Within rSCAN, orthorhombic VCrO4 (space group Cmmm, no. 65) (initial symmetry P2/m) is found to have a magnetic moment of 0.5 μB/atom. Within DFT-PBEsol, monoclinic Pt2CoFe9 (space group P2/m, no. 10) (strained +1.2% in shear between [001] and [010]) is found to have a magnetic moment of 2.2 μB/atom.